Cd2HgTe3 [Imm2], (010) slab, film thickness 20.7 Å by HSE06 => theoretical band gap Eg 1.31 eV
CrRuIrGa [F-43m] by LDA (remark: not the ground state; doubtful: it includes the strain energy of another functional's geometry) => formation energy from the elements -0.18 eV atom⁻¹
SrNiGe3 [I4mm], (100) slab, film thickness 8.7 Å by r2SCAN (remark: doubtful) => average DOS within approximately ±0.2 eV of the Fermi level 0.409 states/eV per atom
Ba3SiCl2 [Immm] by LDA (remark: doubtful: it includes the strain energy of another functional's geometry) => formation energy from the elements -1.54 eV atom⁻¹
corundum-type Ti2O3 [R-3c], V substituting for Ti, 1 in 16 by r2SCAN => average DOS within approximately ±0.4 eV of the Fermi level 0.399 states/eV per atom, spin polarization ratio near the Fermi energy 2.09 %, total spin magnetic moment of the cell 1.853 Bohr magnetons, largest atomic spin magnetic moment 1.893 Bohr magnetons
LiCoC4O4 [P-43m], B-for-C substitution (B(C)), dopant: B, 25% by AM05 => total spin magnetic moment of the cell 0.969 Bohr magnetons, largest atomic spin magnetic moment 0.479 Bohr magnetons
Sc2HfZn6 [P6/mmm], (10-10) surface, 6.4 Å film by optB88-vdW (remark: doubtful: it includes the strain energy of another functional's geometry) => surface energy γ 1.57 J/m^2
Fe6BSi2 [P31m], neutral antisite Fe on the Si sublattice (Fe(Si)), 27-atom cell, μi = μi(pure element) by HSE06 (remark: doubtful: it includes the strain energy of another functional's geometry) => formation energy E_f 0.64 eV
Ca4Ag2InGa [R-3m], (11-20) slab, film thickness 7.8 Å by PBEsol => theoretical band gap Eg 0.00 eV
ZrTi3PdAu [I4/mmm] by PBEsol => average DOS within approximately ±0.4 eV of the Fermi level 0.890 states/eV per atom, frequency of the highest optical mode at Γ in the computed cell 281.7 cm⁻¹, formation energy referenced to the P4/mmm phases of Zr4PdAu and Ti4PdAu 32.99 meV/atom
CoWP2 [P63/mmc] by LDA => average DOS within approximately ±0.4 eV of the Fermi level 0.413 states/eV per atom
Si11C [P-4m2] by r2SCAN => unit-cell edge length a 3.720 Å, unit cell dimension c 15.87 Å